First-principles data

hafnium dioxide (HfO$_2$) in C2/m, monoclinic, +0.8% biaxial strain parallel to (100) by r2SCAN meta-GGA => maximum first-shell bond length around oxygen 2.230 Å, out-of-plane strain normal to (100) -0.817 %
GeSiN$_2$O in Cm, monoclinic, +2% [010] uniaxial strain by GGA-PBE => maximum first-shell bond length around oxygen 1.782 Å, mean lateral strain ε$_{lat}$ -0.475 %
MnCd$_2$O$_4$ in Fmmm, orthorhombic by GGA-PBEsol => maximum first-shell bond length around oxygen 2.178 Å
Cr$_2$Ca$_2$O$_5$ in Pbam, orthorhombic, +2% biaxial strain parallel to (001) by r2SCAN meta-GGA (remark: not the ground state) => maximum first-shell bond length around oxygen 1.975 Å, out-of-plane strain normal to (001) -1.442 %
W$_2$TeO$_9$ in Cmmm, orthorhombic by GGA-PBE => maximum first-shell bond length around oxygen 1.929 Å
La-123 (LaBCO), P = 10 GPa by r2SCAN meta-GGA => maximum first-shell bond length around oxygen 1.942 Å, relative change in volume ΔV/V$_0$ -6.630 %
Ir$_3$RhO$_8$ in Cmmm, orthorhombic, -1% biaxial strain parallel to (001) by DFT-LDA => maximum first-shell bond length around oxygen 1.978 Å, out-of-plane strain normal to (001) 0.679 %
NbLa$_3$O$_7$ in Cmcm, orthorhombic, -2.4% [100] uniaxial strain by r2SCAN meta-GGA => maximum first-shell bond length around oxygen 2.429 Å, mean lateral strain ε$_{lat}$ 0.953 %
GeSi$_2$O$_6$ in C222, orthorhombic, +1.5% [001] uniaxial strain by DFT-LDA => maximum first-shell bond length around oxygen 1.721 Å, mean lateral strain ε$_{lat}$ -0.668 %
HfNbTi2O8 in Cmm2 by GGA-PBEsol => maximum first-shell bond length around oxygen 2.068 Å
WIrO$_5$ in Amm2, orthorhombic by r2SCAN meta-GGA => maximum first-shell bond length around oxygen 2.074 Å
lithium metatitanate (Li$_2$TiO$_3$) in C2/c, monoclinic, -0.8% biaxial strain parallel to (001) by GGA-PBE => maximum first-shell bond length around oxygen 2.298 Å, out-of-plane strain normal to (001) 0.312 %